1. surface-mediated loss of the CH3C(O)CHC(CH2)O ligand, Cu(CH3C(O)CHC(CH2)O)* → Cu* + CH3C(O)CHC(CH2)O*, on Al-terminated θ-CuAl2(001): r2SCAN+rVV10//rev-vdW-DF2 (remark: the same calculation in rev-vdW-DF2 missed its lab check) activation barrier from the adsorbed reactant 0.28 eV
2. CH2C(CH2)CH2O* → TMM* + O* on the Ru(0001) surface, tmm: trimethylenemethane: optB88-vdW//rev-vdW-DF2 (remark: the same calculation in rev-vdW-DF2 missed its lab check) activation barrier from the adsorbed reactant 0.65 eV
3. the reaction CH3CH* → CH3C* + H* on Si-terminated hexagonal MoSi2(10-11): r2SCAN+rVV10//rev-vdW-DF2 (remark: the same calculation in rev-vdW-DF2 missed its lab check) activation barrier from the adsorbed reactant 0.93 eV
4. the reaction cyclo[CCCHCHCH]* → CCHCHCHC* on Al/Ir-terminated IrAl(110): rev-vdW-DF2 (remark: this method missed its lab check; the barrier may be too low, as DFT didn't follow the whole path) activation barrier from the adsorbed reactant 0.81 eV